First-principles data

a-InGaO (In:Ga = 1:5), O atom (bonded to 4 Ga at 1.86 to 2.14 Å), melt-quench model no. 8, without defects by r²SCAN with semicore states (remark: such values missed their lab check; a learned potential made the glass) -> quadrupole coupling C_Q of ¹⁷O 2.57 MHz